DFT results

cubic TiRu (Pm-3m), Ta in solid solution, chemical potentials bounded by the elemental phases or spontaneous vacancy formation, competing compounds not considered
functional: PBEsol on r²SCAN geometries
remark: the same calculation in r2SCAN missed its lab check; this route is in doubt
Ru-rich equilibrium activation enthalpy of diffusion via V_Ru, with its most stable site as the zero of energy: 9.51 eV
equilibrium E_a for Ru-vacancy-assisted diffusion from the ground-state site, Ti-rich: 5.37 eV